Calculated properties

With TM, we obtain for BaNi4Ga6 in P-6m2 a DOS within ~0.4 eV of E_F of 0.428 states/eV per atom.
With SOGGA11, we obtain for a neutral Fe-on-Rh antisite in Fe4RhPt in F-43m (24-atom cell) a DOS within ~0.4 eV of E_F of 1.233 states/eV per atom, a spin polarization around the Fermi energy of 13.21 %, a total magnetization of the cell of 40.81 μB and a largest atomic spin magnetic moment of 2.906 μB.
With vdW-DF2, we obtain for Hf3Ta3Zr2V in R3 a DOS within ~0.4 eV of E_F of 1.287 states/eV per atom.
Calculations on La2PtCu3Al4 in P-4m2 with rev-vdW-DF2 yield a DOS within ~0.4 eV of E_F of 0.646 states/eV per atom.